Simulation summary

## orthorhombic La3GaO6 in Cmc21, #36
Boltzmann equation in r2SCAN results
relative coherence contribution to the lattice thermal conductivity at room temperature (BTE, r2SCAN): 11.48 %
lattice thermal conductivity anisotropy ratio κ_max/κ_min at room temperature (BTE, r2SCAN): 1.65
lattice thermal conductivity along the least conductive direction at room temperature (r2SCAN): 2.54 W m-1 K-1
average relative linewidth ⟨Γ/ω⟩ at room temperature from the r2SCAN phonon Boltzmann equation: 2.58 %
mean κ_lat at room temperature obtained by solving the phonon Boltzmann equation with r2SCAN force constants: 3.23 W m-1 K-1

## orthorhombic Cu3TaTe2Se2 in Cmm2, #35
Boltzmann equation in r2SCAN+rVV10 results
relative coherence contribution to the lattice thermal conductivity at room temperature (BTE, r2SCAN): 1.10 %
lattice thermal conductivity anisotropy ratio κ_max/κ_min at room temperature (BTE, r2SCAN): 1.08
smallest eigenvalue of the κL tensor at room temperature (r2SCAN-BTE): 4.66 W m-1 K-1
mean fractional phonon linewidth ⟨Γ/ω⟩ at room temperature from vdW-corrected r²SCAN: 1.5 %
mean phonon thermal conductivity κph at room temperature calculated using r2SCAN with van der Waals corrections: 4.82 W m-1 K-1

## orthorhombic CaRh2O4 in Pnma, #62
Boltzmann equation in r2SCAN results
relative coherence contribution to the lattice thermal conductivity at room temperature (BTE, r2SCAN): 3.36 %
lattice thermal conductivity anisotropy ratio κ_max/κ_min at room temperature (BTE, r2SCAN): 3.44
lattice thermal conductivity along the least conductive direction at room temperature (r2SCAN): 7.50 W m-1 K-1
average relative linewidth ⟨Γ/ω⟩ at room temperature from the r2SCAN phonon Boltzmann equation: 1.27 %
mean κ_lat at room temperature obtained by solving the phonon Boltzmann equation with r2SCAN force constants: 14.69 W m-1 K-1

## orthorhombic YAlGeO5 in Pbam, #55
Boltzmann equation in r2SCAN results
relative coherence contribution to the lattice thermal conductivity at room temperature (BTE, r2SCAN): 5.75 %
lattice thermal conductivity anisotropy ratio κ_max/κ_min at room temperature (BTE, r2SCAN): 1.32
smallest eigenvalue of the κL tensor at room temperature (r2SCAN-BTE): 9.27 W m-1 K-1
average relative linewidth ⟨Γ/ω⟩ at room temperature from the r2SCAN phonon Boltzmann equation: 1.24 %
avg. lattice thermal conductivity (LTC) at room temperature with the r2SCAN meta-GGA: 10.9 W m-1 K-1

## scheelite-type yttrium orthoarsenate in I41/a, #88
Boltzmann equation in r2SCAN results
relative coherence contribution to the lattice thermal conductivity at room temperature (BTE, r2SCAN): 2.59 %
lattice thermal conductivity anisotropy ratio κ_max/κ_min at room temperature (BTE, r2SCAN): 1.46
smallest eigenvalue of the κL tensor at room temperature (r2SCAN-BTE): 8.88 W m-1 K-1
average relative linewidth ⟨Γ/ω⟩ at room temperature from the r2SCAN phonon Boltzmann equation: 1.05 %
mean κ_lat at room temperature obtained by solving the phonon Boltzmann equation with r2SCAN force constants: 11.62 W m-1 K-1
r²SCAN κl,avg at room temperature and grain size d = 20 nm: 5.05 W m-1 K-1

## tetragonal CuGa5S8 in P-42m, #111
Boltzmann equation in r2SCAN results
relative coherence contribution to the lattice thermal conductivity at room temperature (BTE, r2SCAN): 1.54 %
lattice thermal conductivity anisotropy ratio κ_max/κ_min at room temperature (BTE, r2SCAN): 1.44
smallest eigenvalue of the κL tensor at room temperature (r2SCAN-BTE): 7.35 W m-1 K-1
average relative linewidth ⟨Γ/ω⟩ at room temperature from the r2SCAN phonon Boltzmann equation: 1.05 %
avg. lattice thermal conductivity (LTC) at room temperature with the r2SCAN meta-GGA: 9.5 W m-1 K-1

## tetragonal GeSiO4 in I-4, #82
Boltzmann equation in r2SCAN results
relative coherence contribution to the lattice thermal conductivity at room temperature (BTE, r2SCAN): 1.57 %
lattice thermal conductivity anisotropy ratio κ_max/κ_min at room temperature (BTE, r2SCAN): 1.53
smallest eigenvalue of the κL tensor at room temperature (r2SCAN-BTE): 9.41 W m-1 K-1
average relative linewidth ⟨Γ/ω⟩ at room temperature from the r2SCAN phonon Boltzmann equation: 1.77 %
mean κ_lat at room temperature obtained by solving the phonon Boltzmann equation with r2SCAN force constants: 12.76 W m-1 K-1

## Zn2Si2BiAs3 in C2
Boltzmann equation in r2SCAN results
relative coherence contribution to the lattice thermal conductivity at room temperature (BTE, r2SCAN): 0.60 %
lattice thermal conductivity anisotropy ratio κ_max/κ_min at room temperature (BTE, r2SCAN): 1.21
smallest eigenvalue of the κL tensor at room temperature (r2SCAN-BTE): 9.44 W m-1 K-1
average relative linewidth ⟨Γ/ω⟩ at room temperature from the r2SCAN phonon Boltzmann equation: 0.68 %
mean κ_lat at room temperature obtained by solving the phonon Boltzmann equation with r2SCAN force constants: 10.16 W m-1 K-1

## rhombohedral YBiO3 in R3c, #161
Boltzmann equation in r2SCAN results
relative coherence contribution to the lattice thermal conductivity at room temperature (BTE, r2SCAN): 11.39 %
lattice thermal conductivity anisotropy ratio κ_max/κ_min at room temperature (BTE, r2SCAN): 1.03
smallest eigenvalue of the κL tensor at room temperature (r2SCAN-BTE): 3.30 W m-1 K-1
average relative linewidth ⟨Γ/ω⟩ at room temperature from the r2SCAN phonon Boltzmann equation: 4.08 %
avg. lattice thermal conductivity (LTC) at room temperature with the r2SCAN meta-GGA: 3.34 W m-1 K-1

## monoclinic YMoN3 in C2/c, #15
Boltzmann equation in r2SCAN results
relative coherence contribution to the lattice thermal conductivity at room temperature (BTE, r2SCAN): 6.30 %
κph anisotropy (most conductive over least conductive direction) at room temperature in r2SCAN: 2.05
lattice thermal conductivity along the least conductive direction at room temperature (r2SCAN): 4.20 W m-1 K-1
average frequency-normalised phonon broadening at room temperature at the r2SCAN level: 1.9 %
mean κ_lat at room temperature obtained by solving the phonon Boltzmann equation with r2SCAN force constants: 6.00 W m-1 K-1

## Mg2TeSe in R3m
Boltzmann equation in r2SCAN+rVV10 results
relative coherence contribution to the lattice thermal conductivity at room temperature (BTE, r2SCAN): 1.00 %
lattice thermal conductivity anisotropy ratio κ_max/κ_min at room temperature (BTE, r2SCAN): 1.26
smallest eigenvalue of the κL tensor at room temperature (r2SCAN-BTE): 10.39 W m-1 K-1
average relative linewidth ⟨Γ/ω⟩ at room temperature from the r2SCAN phonon Boltzmann equation: 0.80 %
mean κ_lat at room temperature obtained by solving the phonon Boltzmann equation with r2SCAN force constants: 12.20 W m-1 K-1

## monoclinic NaScSi2O6 in C2/c, #15
Boltzmann equation in r2SCAN results
relative coherence contribution to the lattice thermal conductivity at room temperature (BTE, r2SCAN): 12.28 %
lattice thermal conductivity anisotropy ratio κ_max/κ_min at room temperature (BTE, r2SCAN): 1.76
lattice thermal conductivity along the least conductive direction at room temperature (r2SCAN): 3.75 W m-1 K-1
average relative linewidth ⟨Γ/ω⟩ at room temperature from the r2SCAN phonon Boltzmann equation: 2.08 %
mean κ_lat at room temperature obtained by solving the phonon Boltzmann equation with r2SCAN force constants: 4.73 W m-1 K-1

## monoclinic AgMg2InS4 in Cm, #8
Boltzmann equation in r2SCAN results
relative coherence contribution to the lattice thermal conductivity at room temperature (BTE, r2SCAN): 7.69 %
lattice thermal conductivity anisotropy ratio κ_max/κ_min at room temperature (BTE, r2SCAN): 2.23
lattice thermal conductivity along the least conductive direction at room temperature (r2SCAN): 1.15 W m-1 K-1
average relative linewidth ⟨Γ/ω⟩ at room temperature from the r2SCAN phonon Boltzmann equation: 3.10 %
mean κ_lat at room temperature obtained by solving the phonon Boltzmann equation with r2SCAN force constants: 1.80 W m-1 K-1

## Ti8O13 in R-3
Boltzmann equation in r2SCAN results
relative coherence contribution to the lattice thermal conductivity at room temperature (BTE, r2SCAN): 27.00 %
lattice thermal conductivity anisotropy ratio κ_max/κ_min at room temperature (BTE, r2SCAN): 1.13
smallest eigenvalue of the κL tensor at room temperature (r2SCAN-BTE): 2.48 W m-1 K-1
average relative linewidth ⟨Γ/ω⟩ at room temperature from the r2SCAN phonon Boltzmann equation: 4.50 %
avg. lattice thermal conductivity (LTC) at room temperature with the r2SCAN meta-GGA: 2.6 W m-1 K-1

## scheelite-type hafnium germanate
Boltzmann equation in r2SCAN results
relative coherence contribution to the lattice thermal conductivity at room temperature (BTE, r2SCAN): 3.00 %
lattice thermal conductivity anisotropy ratio κ_max/κ_min at room temperature (BTE, r2SCAN): 1.42
smallest eigenvalue of the κL tensor at room temperature (r2SCAN-BTE): 9.71 W m-1 K-1
average relative linewidth ⟨Γ/ω⟩ at room temperature from the r2SCAN phonon Boltzmann equation: 1.08 %
avg. lattice thermal conductivity (LTC) at room temperature with the r2SCAN meta-GGA: 12.4 W m-1 K-1

## delafossite CuAlO2 in R-3m
Boltzmann equation in r2SCAN results
relative coherence contribution to the lattice thermal conductivity at room temperature (BTE, r2SCAN): 0.24 %
average frequency-normalised phonon broadening at room temperature at the r2SCAN level: 1.8 %

## Ba2BiInSe5 in Cmc21
Boltzmann equation in r2SCAN results
relative coherence contribution to the lattice thermal conductivity at room temperature (BTE, r2SCAN): 13.75 %
κph anisotropy (most conductive over least conductive direction) at room temperature in r2SCAN: 3.07
lattice thermal conductivity along the least conductive direction at room temperature (r2SCAN): 0.59 W m-1 K-1
average frequency-normalised phonon broadening at room temperature at the r2SCAN level: 2.7 %
mean κ_lat at room temperature obtained by solving the phonon Boltzmann equation with r2SCAN force constants: 1.04 W m-1 K-1

## Ba3Ga2N4 in Pnna
Boltzmann equation in r2SCAN results
relative coherence contribution to the lattice thermal conductivity at room temperature (BTE, r2SCAN): 19.39 %
lattice thermal conductivity anisotropy ratio κ_max/κ_min at room temperature (BTE, r2SCAN): 2.21
lattice thermal conductivity along the least conductive direction at room temperature (r2SCAN): 1.40 W m-1 K-1
average relative linewidth ⟨Γ/ω⟩ at room temperature from the r2SCAN phonon Boltzmann equation: 2.47 %
mean κ_lat at room temperature obtained by solving the phonon Boltzmann equation with r2SCAN force constants: 2.05 W m-1 K-1

## breathing pyrochlore LiInCr4S8
Boltzmann equation in r2SCAN results
relative coherence contribution to the lattice thermal conductivity at room temperature (BTE, r2SCAN): 1.46 %
average relative linewidth ⟨Γ/ω⟩ at room temperature from the r2SCAN phonon Boltzmann equation: 0.49 %

## Mn2AlCr3Se8 in R-3m
Boltzmann equation in r2SCAN results
relative coherence contribution to the lattice thermal conductivity at room temperature (BTE, r2SCAN): 1.82 %
average frequency-normalised phonon broadening at room temperature at the r2SCAN level: 0.7 %

## orthorhombic Cs2ZnZrSe4 in Fddd, #70
Boltzmann equation in r2SCAN+rVV10 results
relative coherence contribution to the lattice thermal conductivity at room temperature (BTE, r2SCAN): 15.86 %
lattice thermal conductivity anisotropy ratio κ_max/κ_min at room temperature (BTE, r2SCAN): 5.28
smallest eigenvalue of the κL tensor at room temperature (r2SCAN-BTE): 0.26 W m-1 K-1
average relative linewidth ⟨Γ/ω⟩ at room temperature from the r2SCAN phonon Boltzmann equation: 3.37 %
mean phonon thermal conductivity κph at room temperature calculated using r2SCAN with van der Waals corrections: 0.693 W m-1 K-1

## orthorhombic CaSn2O3 in Pnma, #62
Boltzmann equation in r2SCAN results
relative coherence contribution to the lattice thermal conductivity at room temperature (BTE, r2SCAN): 6.26 %
lattice thermal conductivity anisotropy ratio κ_max/κ_min at room temperature (BTE, r2SCAN): 2.78
smallest eigenvalue of the κL tensor at room temperature (r2SCAN-BTE): 2.70 W m-1 K-1
average relative linewidth ⟨Γ/ω⟩ at room temperature from the r2SCAN phonon Boltzmann equation: 2.97 %
mean κ_lat at room temperature obtained by solving the phonon Boltzmann equation with r2SCAN force constants: 4.36 W m-1 K-1

## monoclinic CsAg(SeO4)2 in C2/m, #12
Boltzmann equation in r2SCAN results
relative coherence contribution to the lattice thermal conductivity at room temperature (BTE, r2SCAN): 22.00 %
lattice thermal conductivity anisotropy ratio κ_max/κ_min at room temperature (BTE, r2SCAN): 6.01
smallest eigenvalue of the κL tensor at room temperature (r2SCAN-BTE): 0.40 W m-1 K-1
average relative linewidth ⟨Γ/ω⟩ at room temperature from the r2SCAN phonon Boltzmann equation: 6.10 %
mean κ_lat at room temperature obtained by solving the phonon Boltzmann equation with r2SCAN force constants: 1.19 W m-1 K-1

## Al4B6O15 in R3
Boltzmann equation in r2SCAN results
relative coherence contribution to the lattice thermal conductivity at room temperature (BTE, r2SCAN): 2.84 %
κph anisotropy (most conductive over least conductive direction) at room temperature in r2SCAN: 2.25
lattice thermal conductivity along the least conductive direction at room temperature (r2SCAN): 10.72 W m-1 K-1
average frequency-normalised phonon broadening at room temperature at the r2SCAN level: 0.8 %
mean κ_lat at room temperature obtained by solving the phonon Boltzmann equation with r2SCAN force constants: 15.20 W m-1 K-1